First-principles data

With HSE06 hybrid DFT, we obtain for the Ti-Ru-Ni-Bi compound Ti₂RuNiBi₂ in I4̄2d (-0.8% biaxial strain in the (001) plane) a strain normal to the (001) plane of 0.717 %.

With DFT (PBEsol), we obtain for Fe5Co2Pd in I-4m2 (+0.5% biaxial strain in the (001) plane) a strain normal to the (001) plane of -0.760 %.

Calculations on yttrium scandium selenide (YScSe) in P4/nmm (+1.6% biaxial strain in the (001) plane) with r2SCAN meta-GGA yield a strain normal to the (001) plane of -0.934 %.

With r2SCAN meta-GGA, we obtain for Mo2Al3 in I4/mmm (-2.4% biaxial strain in the (001) plane) a strain normal to the (001) plane of 2.262 %.

Calculations on LaCoNb2O7Br in P4/mmm (+0.75% biaxial strain in the (001) plane) with r2SCAN meta-GGA yield a strain normal to the (001) plane of -0.595 %.

With DFT (PBEsol), we obtain for the U-Pt compound UPt in Cmcm (+2.4% biaxial strain in the (001) plane) a strain normal to the (001) plane of -3.516 %.

With DFT (PBEsol), we obtain for FeRh4AuGa2 in P4/mmm (-1.5% biaxial strain in the (001) plane) a strain normal to the (001) plane of 2.441 %.

Calculations on the Ti-Ru-Fe compound Ti₄RuFe₃ in I4/mmm (-2.25% biaxial strain in the (001) plane) with r2SCAN meta-GGA yield a strain normal to the (001) plane of 1.212 %.

With DFT (PBEsol), we obtain for the Ta-Mn-Cu-Pt compound Ta₂MnCuPt₁₂ in I4/mmm (-0.5% biaxial strain in the (001) plane) a strain normal to the (001) plane of 0.587 %.

With r2SCAN meta-GGA, we obtain for the Ta-V-W-Mn compound Ta₄VWMn₂ in P4/mmm (+2% biaxial strain in the (001) plane) a strain normal to the (001) plane of -1.604 %.

With DFT (PBEsol), we obtain for the Co-Pt-Ni compound Co₂PtNi in P4/mmm (-1.6% biaxial strain in the (001) plane) a strain normal to the (001) plane of 1.678 %.

Calculations on HgI (mercury(I) iodide) in I4/mmm (-2% biaxial strain in the (001) plane) with HSE06+D3 yield a strain normal to the (001) plane of 0.336 %.